Computed values

Calculations on Li7I8 (C2, No. 5) with r2SCAN+D4 yield a mass density of 3.53 g/cm³ and an energy relative to competing phases of 8 meV atom⁻¹.

Calculations on SrNdGaGeO6 (P2_1, No. 4) with r2SCAN meta-GGA yield a mass density of 6.93 g/cm³ and an energy relative to competing phases of 34 meV atom⁻¹.

With r2SCAN+rVV10, we obtain for GaGeSiP (Pmn2_1, No. 31) a mass density of 4.07 g/cm³ and an E_coh per atom of 4.10 eV/atom.

With r2SCAN meta-GGA, we obtain for CuBS2 (R3c, No. 161) a mass density of 3.24 g/cm³, an energy relative to competing phases of 110 meV atom⁻¹ and an E_coh per atom of 4.33 eV/atom.

With r2SCAN+rVV10, we obtain for YZnAsO (R-3m, No. 166) a mass density of 5.92 g/cm³, an energy relative to competing phases of 14 meV atom⁻¹ and an E_coh per atom of 5.04 eV/atom.

Calculations on CsPt9AgGeAs2 (Amm2, No. 38) with r2SCAN meta-GGA yield a mass density of 13.92 g/cm³, an energy relative to competing phases of 16 meV atom⁻¹, an E_coh per atom of 4.91 eV/atom and a density of states at the Fermi level of 0.41 per eV per atom.

With r2SCAN+rVV10, we obtain for PdBi4 (Im-3m) a mass density of 10.40 g/cm³, an energy relative to competing phases of 193 meV atom⁻¹, an E_coh per atom of 2.87 eV/atom and a density of states at the Fermi level of 0.61 per eV per atom.

With r2SCAN meta-GGA, we obtain for NaLi5Zn3Se3S3 (P31m, No. 157) a mass density of 3.50 g/cm³, an energy relative to competing phases of 18 meV atom⁻¹ and an E_coh per atom of 3.21 eV/atom.